Simulation summary

HSE06 run on InGaPSb in #25 finished: cell volume per atom = 27 A^3/atom
rev-vdW-DF2 run on Pb₄CGe₃ in #115 finished: lowest optical phonon frequency at Γ (imaginary shown as negative) = 21.29 cm⁻¹
r2SCAN+D3(BJ)-ATM run on Zr2TiS3H3I3 in Cm finished: cell volume per atom = 19 A^3/atom
PET-MAD-S 1.6 (machine-learned potential) run on Ca₄OS₃ in #31, +2.4% [100]/[010] shear strain (remark: without LO-TO splitting) finished: top zone-centre optical mode = 375 cm⁻¹
r2SCAN run on potassium cadmium hydride (K₃CdH₅) in #140 (remark: without LO-TO splitting) finished: top zone-centre optical mode = 1472 cm⁻¹
HSE06+D3 run on SiCl₃ in #148, at a pressure of 8 GPa (remark: without LO-TO splitting) finished: top zone-centre optical mode = 670 cm⁻¹
HSE06 run on ScGaAl2N4 in P2/m finished: cell volume per atom = 9 A^3/atom
PET-OMat-S (machine-learned potential) run on SnSi4C in Imm2 finished: lowest optical phonon frequency at Γ (imaginary shown as negative) = 95.35 cm⁻¹
PET-OMat-S (machine-learned potential) run on W-Mo-Ni-Al compound WMoNiAl in #216 finished: shear modulus (VRH average) = 60.11 GPa, Young's modulus E in the Hill approximation = 164.0 GPa, elastic stiffness c11 = 243.0 GPa, elastic stiffness c12 = 181.0 GPa, elastic stiffness c44 = 93.50 GPa, ν (Hill average) = 0.364
SCAN run on Zr₆Si₂Al in #189 finished: density of states N(E) averaged over approximately EF ± 0.2 eV = 1.064 states/eV per atom
Stillinger-Weber (force field) run on Cd4HgTe5 in R3m, +3% shear strain between [11-20] and [0001] (remark: without LO-TO splitting) finished: top zone-centre optical mode = 203 cm⁻¹
PBEsol run on gallium aluminum antimonide (Ga₂Al₅Sb₇) in #160 finished: directionally averaged hole effective mass (harmonic mean) = 0.125 mₑ, shear modulus (VRH average) = 29.69 GPa, Young's modulus E in the Hill approximation = 75.10 GPa, elastic stiffness c11 = 97.95 GPa, elastic stiffness c12 = 33.62 GPa
PBEsol run on Mg2ScWSO5 in P1 finished: K0 = 141 GPa
r2SCAN run on VCuN in P4/nmm, at 12 GPa finished: a-axis lattice constant = 2.803 Å, c lattice constant = 7.345 Å, crystal density = 7.394 g/cc, mean NN distance = 1.948 Å, mean V-site bond distance (CN = 5) = 1.989 Å
optB88-vdW run on Ba4CaTe5 in R-3m finished: lowest optical phonon frequency at Γ (imaginary shown as negative) = 37.03 cm⁻¹
r2SCAN run on zirconium titanium nitride (Zr₃TiN) in #221 finished: density of states N(E) averaged over approximately EF ± 0.2 eV = 0.979 states/eV per atom, ħω_p (directional average) = 4.037 eV, bulk resistivity × MFP, directional mean = 10.28 10⁻¹⁶ Ω m²
HSE06 run on magnesium mercury zinc sulfide (Mg₂Hg₂ZnS₅) in #8 finished: electron effective mass = 0.20 mₑ
PBEsol run on silver zinc lead sulfide (Ag₂ZnPbS₄) in #82 finished: elastic stiffness c44 = 23.30 GPa, ν (Hill average) = 0.378, longitudinal sound velocity vl (polycrystalline) = 3.912 km s⁻¹, transverse sound velocity vt of the polycrystalline aggregate = 1.731 km s⁻¹, Debye temperature from elastic constants = 204.6 K
HSE06 run on cesium strontium chloride (Cs₂SrCl₄) in #139 finished: theoretical Eg^dir = 6.192 eV, directionally averaged hole effective mass (harmonic mean) = 3.304 mₑ, shear modulus (VRH average) = 7.44 GPa, Young's modulus E in the Hill approximation = 19.36 GPa, elastic stiffness c11 = 37.47 GPa, elastic stiffness c12 = 3.92 GPa
r2SCAN run on 33R-SiC in R3m, +3% biaxial strain in the (0001) plane, other dimensions held finished: lowest optical phonon frequency at Γ (imaginary shown as negative) = 85.34 cm⁻¹, orientationally averaged electronic relative permittivity εr,∞ = 6.781, orientationally averaged refractive index in the long-wavelength limit = 2.604, double refraction (ne − no) = -0.007; vs measured: unstrained SiC (phase not stated): size of the birefringence = 0.043 (visible); unstrained SiC (α): electronic permittivity = 6.7 (from n squared); unstrained SiC (α, P63mc): refractive index = 2.63
LDA run on KNaZn2As2 in P-3m1 finished: formation enthalpy = -0.4 eV/atom
HSE06+D3(BJ) run on GaClBr₂ in #1, in the InClBr₂ lattice finished: theoretical Eg^dir = 3.605 eV
PBEsol run on ZnO (zinc monoxide) in #186 (remark: doubtful) finished: orientationally averaged electronic relative permittivity εr,∞ = 5.585, orientationally averaged refractive index in the long-wavelength limit = 2.363; vs measured: ZnO (hexagonal, P63mc): refractive index = 2.02 (anisotropic); ZnO (wurtzite, P63mc): electronic permittivity = 4
PBEsol run on ZrMn2O6 in P-31m, at 7.5 GPa (remark: not the ground state) finished: max. atomic spin moment ms = 2.466 Bohr magnetons
MS-PBEl run on V6PtIn in Pm-3 finished: cell volume per atom = 14 A^3/atom
r2SCAN run on Co-Au-Cu compound CoAuCu in #156, +3% (112̄0) biaxial strain (remark: without LO-TO splitting) finished: top zone-centre optical mode = 213 cm⁻¹
PET-OMat-S (machine-learned potential) run on zirconium tin platinum telluride (ZrSnPtTe₆) in #8 (remark: doubtful: it includes the strain energy of another functional's geometry) finished: formation enthalpy = -0.4 eV/atom
r2SCAN run on strontium lead vanadium oxide (SrPbV₂O₈) in #147, in the SrGeV₂O₈ lattice finished: mean NN distance = 1.800 Å, mean Pb-site bond distance (CN = 6) = 2.111 Å
TM run on Au-Ag-Sn compound Au₄AgSn₃ in #25, [001] axis strained uniaxially by +1% finished: density of states N(E) averaged over approximately EF ± 0.2 eV = 0.396 states/eV per atom
PET-OMAD-S+D3(BJ) (machine-learned potential) run on GaBNAs in #187, under biaxial strain of -3% in the (0001) plane, other dimensions fixed (remark: doubtful: it relaxed to a cell whose proportions differ from the given one's by over 8%) finished: strain energy = 49.86 meV per atom, direction-averaged in-plane stress σip (positive for tension) = -19.24 GPa
PET-MAD-S 1.6 (machine-learned potential) run on SrMgAg5 in I-4m2 finished: lowest optical phonon frequency at Γ (imaginary shown as negative) = 67.91 cm⁻¹
r2SCAN run on copper gallium aluminum selenide (Cu₂GaAlSe₄) in #82 (remark: without LO-TO splitting) finished: top zone-centre optical mode = 348 cm⁻¹